Compound; System; Method; Remark; Integrated s spin density within the atom's PAW sphere [electrons]; Spin-up minus spin-down p occupancy of the atom's PAW sphere [electrons]; Spin-up minus spin-down d occupation in the atom's PAW sphere [electrons]
InGaZnO4 in the amorphous phase; "In atom (neighbours O at 2.09, 2.11, 2.12, 2.25 and 2.28 Å; nearest metal Zn at 3.06 Å; 4.1 Å from the defect) at an O vacancy holding one H (charge 0; as H on metal; the missing O was bonded to 1 In, 1 Ga and 2 Zn; nearest metals Ga at 2.0 Å, Zn at 2.2 Å, In at 2.3 Å, Zn at 2.4 Å and In at 3.5 Å)"; r2SCAN meta-GGA; "a learned potential made the glass; it may ionize in a larger cell; this form is never the stable one in HSE06"; 0.007; 0.003; 0.001
a-In–Ga–Zn–O with cation ratio In:Ga:Zn = 5:1:6; "Zn atom (neighbours O at 1.91, 1.91 and 2.15 Å; nearest metal Ga at 2.78 Å; 1.67 Å from the defect) at an O vacancy holding one H (charge 0; as H on metal; the missing O was bonded to 1 In, 1 Ga and 1 Zn; nearest metals Zn at 1.7 Å, Ga at 1.8 Å, In at 2.3 Å, Zn at 3.4 Å and Zn at 3.5 Å)"; LAK on r2SCAN geometries; "a learned potential made the glass; it may ionize in a larger cell; this form is never the stable one in HSE06"; 0.027; 0.042; 0.017